DFT results

## SrLuCuSe<sub>2</sub>S (space group No. 36)
DFT (r2SCAN) results
heat of formation: -1.81 eV per atom

## MgZn<sub>7</sub>S<sub>5</sub>Se<sub>3</sub> (space group No. 156)
PET-OMat-S+D3(BJ) (machine-learned potential) results
heat of formation: -0.84 eV per atom

## Ba<sub>6</sub>Sr<sub>2</sub>CaZn<sub>3</sub> (space group No. 35)
PET-OMAD-S (machine-learned potential) results
heat of formation: -0.06 eV per atom

## YCuNiGe2 (space group I-4m2)
DFT (LDA) results
remark: doubtful: it includes the strain energy of another functional's geometry
heat of formation: -0.66 eV per atom

## ZnCd<sub>3</sub>Zr<sub>4</sub>Bi<sub>4</sub> (space group No. 107)
DFT (PBEsol) results
heat of formation: -0.29 eV per atom

## Sb<sub>2</sub>Se<sub>2</sub>BrCl (space group No. 8)
BEEF-vdW results
heat of formation: -0.56 eV per atom

## Ba2Cd2O2SeTe (space group P3m1)
DFT (r2SCAN) results
heat of formation: -1.81 eV per atom

## ZrNiCuAl (space group No. 216)
r²SCAN-L results
heat of formation: -0.50 eV per atom

## HgBe<sub>3</sub>Se<sub>4</sub> (space group No. 215)
DFT (r2SCAN) results
heat of formation: -0.68 eV per atom

## Hf<sub>4</sub>C<sub>2</sub>AsTe (space group No. 187)
DFT (PBEsol) results
heat of formation: -0.98 eV per atom

## RaPdO<sub>3</sub> (space group No. 186)
r²SCAN+D3(BJ) results
heat of formation: -1.63 eV per atom

## HfNb<sub>2</sub>Se<sub>5</sub>Te (space group No. 8)
rVV10 results
heat of formation: -0.85 eV per atom

## Zn<sub>3</sub>InO<sub>4</sub> (space group No. 121)
DFT (r2SCAN) results
heat of formation: -1.48 eV per atom

## ScZrPd6 (space group P4/mmm)
optB88-vdW results
remark: doubtful: it includes the strain energy of another functional's geometry
heat of formation: -0.87 eV per atom

## HfTi2GeO8 (space group Pmmm)
DFT (PBEsol) results
heat of formation: -2.81 eV per atom

## Sn<sub>2</sub>TiS<sub>3</sub>Se<sub>3</sub> (space group No. 156)
rVV10 results
heat of formation: -0.65 eV per atom